Simulation summary

A C atom (in C3H9Si; bonded to 3 H and Si; one of 3 alike) of the adsorbed product of the step O-H* + SiMe3(NMe2) → O-SiMe3* + HNMe2 on dried non-crystalline SiO2 with strained, surface-exposed Si and free OH at an areal density of 1.4 nm⁻² (surface concentration Γ = 0.69 nm⁻²) was studied in r²SCAN ΔSCF on r²SCAN+rVV10 geometries (remark: not checked against measurements; one small patch, and a learned potential made the glass; the surface is metastable, as it has a lower form; the product may have lower forms), where its C 1s binding energy shift vs. C bound to 3 H and Si in gas-phase DMATMS equals -0.09 eV, its initial-state component of the C 1s chemical shift with respect to C with one Si and 3 H neighbours in N,N-dimethyltrimethylsilylamine vapour equals 0.32 eV and its final-state contribution to the C 1s core-level shift relative to C bonded to 3 H and Si in gas-phase SiMe3(NMe2) equals -0.41 eV.